Computed values

* (100) Hf2N2Se surface (No. 71), 5.3 Å thin film: GGA-PBEsol work function 4.43 eV
* (001) IrRu5Ti6 surface (No. 71), 12.9 Å thin film: GGA-PBEsol work function 4.56 eV
* MnGe (P6/mmm), (10-10) surface, 7.2 Å film: HISS (remark: doubtful) work function 4.36 eV
* PdCuZnAl (F-43m), (110) surface, 10.6 Å film: BEEF-vdW work function 4.91 eV